Simulation summary

1. amorphous Si3N4 surface with 4.3 NH2 nm⁻² and 4.3 NH nm⁻², iodoethane adsorbed, slab cell with a surface area of 1.16 nm²: transition-state theory on HSE06-D3(BJ)//r²SCAN+rVV10 (remark: not checked against measurements; one patch of a glass that a learned potential made; the slab has a lower form) Arrhenius activation energy of molecular desorption (250 °C) 0.60 eV, log10 of the rate constant of molecular desorption in s⁻¹ (150 °C) 9.2, log10 of the rate constant of molecular desorption in s⁻¹ (250 °C) 10.6, log10 of the rate constant of molecular desorption in s⁻¹ (350 °C) 11.5, log10 of the rate constant of molecular desorption in s⁻¹ (450 °C) 12.2
2. bare W(110) slab, MoCl5 adsorbed on a full inhibitor layer of methanethiol (bound by MeSH → CH3S* + ½ H2; 8.1 per nm²), less one molecule per cell,, slab cell with a surface area of 1.48 nm²: transition-state theory on optB88-vdW//r²SCAN+rVV10 (remark: not checked against measurements; each molecule is taken to wait as the bound ion; the adsorbed precursor is ionized, so this holds only at about one per cell; the reference layer relaxed to a lower form; with estimated vibrations) Arrhenius activation energy of molecular desorption (400 °C) 2.05 eV, log10 of the rate constant of molecular desorption in s⁻¹ (250 °C) -3.0, log10 of the rate constant of molecular desorption in s⁻¹ (400 °C) 1.5, log10 of the rate constant of molecular desorption in s⁻¹ (550 °C) 4.3
3. amorphous SiO2 surface with an OH density of 4.1 nm⁻², MoO2Cl2 adsorbed on a full inhibitor layer of trimethoxy(propyl)silane (bound by Si(nPr)(OMe)3 + H* → SiC5H13O2* + CH4O; 2.8 per nm²), less one molecule per cell,, slab cell with a surface area of 1.45 nm²: transition-state theory on r²SCAN+rVV10 (remark: not checked against measurements; one patch of a glass that a learned potential made; the slab has a lower form; with estimated vibrations) Arrhenius activation energy of molecular desorption (400 °C) 0.83 eV, log10 of the prefactor of molecular desorption in s⁻¹ (400 °C) 17.6, log10 of the rate constant of molecular desorption in s⁻¹ (250 °C) 9.6, log10 of the rate constant of molecular desorption in s⁻¹ (400 °C) 11.4, log10 of the rate constant of molecular desorption in s⁻¹ (550 °C) 12.5
4. bare Ru(0001) slab, TiCl4 adsorbed on a full inhibitor layer of acetylacetone (enol) (bound by Hacac → C5H7O2* + ½ H2; 2.5 per nm²), slab cell with a surface area of 1.57 nm²: transition-state theory on rev-vdW-DF2//r²SCAN+rVV10 (remark: not checked against measurements; with estimated vibrations) Arrhenius activation energy of molecular desorption (250 °C) 0.55 eV, log10 of the rate constant of molecular desorption in s⁻¹ (150 °C) 9.6, log10 of the rate constant of molecular desorption in s⁻¹ (250 °C) 10.9, log10 of the rate constant of molecular desorption in s⁻¹ (350 °C) 11.7